First-principles data

Q: What does GW (G0W0@HSE06) give for rhombohedral barium metatitanate (ε = +1.5% along [11-20], all other strain components zero)?
A: The calculated energy gap is 4.33 eV.
Measurements on BaTiO3 (P4mm) find a band gap of 3.2 eV (undoped).

Q: What does DFT-HSE06 give for BaMgOPo in P63mc, No. 186 ((0001) in-plane biaxial strain of +3%, no out-of-plane cell relaxation)?
A: The calculated energy gap is 2.48 eV.

Task: estimate the PBEsol+DMFT result for Fe5NiGa2 in I4/mmm (-3% biaxial strain in the (100) plane).
Answer: max. long-lived d moment (PM state) 1.743 Bohr magnetons and largest instantaneous d-shell magnetic moment 2.298 Bohr magnetons

Q: What does SevenNet-l3i5 (machine-learned potential) give for RbCrS2 in R3m, No. 160 ((10-10) in-plane biaxial strain of -2%)?
A: The energy relative to the unstrained structure is 5.925 meV per atom and the average in-plane stress (tensile positive) is -2.215 GPa.

Task: estimate the DFT-r2SCAN result for gamma-trisilicon tetranitride in Fd-3m, No. 227 (+1.8% shear deformation between [001] and [110]).
Answer: frequency of the lowest Γ-point optical mode (negative values denote imaginary frequencies) 316.6 cm⁻¹, mean high-frequency relative permittivity 4.907 and static refractive index n(0) averaged over directions 2.215
As measured, unstrained Si3N4 (amorphous) has a refractive index of 2 (transparent range). As measured, unstrained Si3N4 (phase not stated) has an electronic permittivity of 4.

Q: What does DFT-r2SCAN give for LaZnSi in P-6m2, No. 187?
A: The phonon-limited basal-plane resistivity at room temperature is 55.92 uOhm cm, the c-axis electron-phonon resistivity at room temperature is 124.2 uOhm cm, the electron-phonon coupling constant λ is 0.689 and the conduction-electron mean free path at room temperature is 3.140 nm.

Task: estimate the GW (G0W0@HSE06) result for InCdGaF6 in P312 (+1.2% biaxial strain in the (0001) plane).
Answer: calculated lowest direct band-gap energy E_dir 6.114 eV

Q: What does DFT-HSE06 give for BeZnGe2P2As2 in P1, No. 1?
A: The V/N is 19.9 Å³ per atom.

Q: What does DFT-r2SCAN give for Mo2Al3 in C2/m?
A: The intrinsic resistivity at 300 K is 59.4 uOhm cm.

Q: What does WC give for YAgSe2 in C2/m, No. 12 ((010) in-plane biaxial strain of +1%) (remark: doubtful: the result may owe much to the strain of another method's geometry)?
A: The calculated lowest direct band-gap energy E_dir is 1.587 eV.

Task: estimate the HSE06+D3(BJ) result for BiY3Se6 in Pm, No. 6.
Answer: calculated lowest direct band-gap energy E_dir 2.129 eV

Q: What does DFT (LDA) give for WRu2Ge in P4/mmm?
A: The in-plane ρ0 × λ (⊥ c) is 6.614 10⁻¹⁶ Ω m² and the (ρλ)_c is 10.91 10⁻¹⁶ Ω m².